DFT results

crystal	space group	theory	result
B2NP	R3m	GFN1-xTB (tight binding)	elastic stiffness coefficient c13 93.99 GPa; elastic stiffness coefficient c33 579.8 GPa; elastic stiffness coefficient c44 161.2 GPa; VRH Poisson's ratio 0.184; estimated Vickers hardness (empirical correlation) 25.79 GPa; isotropic aggregate V_P 11.97 km/s
ZnCd4Se5	I-4	DFT (PBEsol)	elastic stiffness coefficient c13 47.56 GPa; elastic stiffness coefficient c33 68.34 GPa; elastic stiffness coefficient c44 25.13 GPa; VRH Poisson's ratio 0.354; isotropic aggregate V_P 3.716 km/s; aggregate shear-wave velocity V_S 1.765 km/s
MgCaSe2	R3m	GAM	elastic stiffness coefficient c13 23.84 GPa; elastic stiffness coefficient c33 63.94 GPa; elastic stiffness coefficient c44 4.20 GPa; VRH Poisson's ratio 0.390
Mg2CdZn2S5	I-4m2	DFT-LDA	elastic stiffness coefficient c13 61.22 GPa; elastic stiffness coefficient c33 90.20 GPa; elastic stiffness coefficient c44 28.67 GPa; VRH Poisson's ratio 0.360; isotropic aggregate V_P 5.292 km/s; aggregate shear-wave velocity V_S 2.478 km/s